First-principles data

| Crystal | Space group | Case | Functional | Remark | Result |
|---|---|---|---|---|---|
| intermetallic MgIr2Sn2 | - | film, in (10-10) orientation,, ca. 12 Å thick, in the ordered crystal's own setting, outermost Ir sites occupied by Co | GGA-PBEsol | - | mean density of states in a window of roughly ±0.2 eV centred on EF 0.677 states/eV per atom; spin polarisation near the Fermi level -24.54 %; maximum atom-resolved spin moment 0.993 μ_B |
| cesium nickel bromide (Cs2NiBr5) | I4mm | (100) slab, 11.3 Å thick layer | r2SCAN+rVV10 | - | theoretical Eg 0.51 eV |
| La2Cu4As2P | C2221 | - | r2SCAN+SOC | doubtful: it includes the strain energy of another functional's geometry | formation energy referenced to the I-4m2 phases of La2Cu4P3 and La2Cu4As3 14.70 meV/atom |
| intermetallic Hf2ZrFe6Al3 | Immm | - | optB88-vdW | - | net magnetization 0.20 μB per atom |